Simulation summary

B1 BaO, +1.5% shear strain between [001] and [110] by GLLB-SC (remark: doubtful) -> direction-averaged hole mass mh (harmonic mean) 1.093 m_0
monoclinic Ge2C3 (No. 12), on the lattice of Si2C3 by DFT (r2SCAN) -> direction-averaged hole mass mh (harmonic mean) 0.284 m_0, median energy of optical excitations 6.354 eV
rhombohedral Ba2BiAsO6 (No. 148), on the lattice of Ba2BiSbO6 by DFT (r2SCAN) (remark: doubtful) -> direction-averaged hole mass mh (harmonic mean) 0.860 m_0, Hill shear modulus 50.17 GPa, E_Hill 127.7 GPa, elastic constant C11 155.8 GPa, elastic constant C12 58.39 GPa
GeIBr (C2/m) by r2SCAN+rVV10 (remark: doubtful) -> direction-averaged hole mass mh (harmonic mean) 1.436 m_0
triclinic C7H8O2Te (No. 2), at 4 GPa by r2SCAN+D3(BJ) (remark: doubtful: two programs disagree under rVV10) -> direction-averaged hole mass mh (harmonic mean) 1.335 m_0
triclinic C6H8B2Te4 (No. 2) by r2SCAN+rVV10 -> direction-averaged hole mass mh (harmonic mean) 1.517 m_0
orthorhombic PbCO3 (No. 59), at 8 GPa by DFT (LDA) (remark: doubtful) -> direction-averaged hole mass mh (harmonic mean) 2.286 m_0
C24H16S2 (P21/c), at 2 GPa by rVV10 -> direction-averaged hole mass mh (harmonic mean) 1.821 m_0
tetragonal Ca4SnTe5 (No. 139), at 1.5 GPa by DFT (r2SCAN) -> direction-averaged hole mass mh (harmonic mean) 0.094 m_0
monoclinic CHN5O3 (No. 9), -0.8% uniaxial strain along [001] by r2SCAN+D3(BJ) (remark: doubtful) -> direction-averaged hole mass mh (harmonic mean) 4.040 m_0
trigonal Se (No. 152), +4.5% uniaxial strain along [11-20] by vdW-DF2 (remark: doubtful) -> direction-averaged hole mass mh (harmonic mean) 0.467 m_0 [experimental value: unstrained Se (trigonal, P3121): hole mass 1.4 m_e (density-of-states)]
triclinic C8H8N18O8 (No. 2), +2% biaxial strain in the (001) plane by DFT (LDA) -> direction-averaged hole mass mh (harmonic mean) 5.601 m_0
triclinic C6H5BrN2 (No. 2) by rVV10 (remark: doubtful) -> direction-averaged hole mass mh (harmonic mean) 3.574 m_0
monoclinic TlRbLi2TeSe (No. 6), +1.5% biaxial strain in the (001) plane by DFT-PBEsol (remark: doubtful) -> direction-averaged hole mass mh (harmonic mean) 0.496 m_0
trigonal NaLi2AcSb2 (No. 164) by DFT (r2SCAN) -> direction-averaged hole mass mh (harmonic mean) 0.287 m_0
Sn2SeTe, atomically thin sheet, -1% biaxial strain in its plane by LAK (remark: doubtful: it relaxed to a cell whose proportions differ from the given one's by over 8%) -> direction-averaged hole mass mh (harmonic mean) 0.620 m_0, strain energy per atom 1.618 meV atom⁻¹, mean in-plane 2D stress (positive = tensile) -0.389 N/m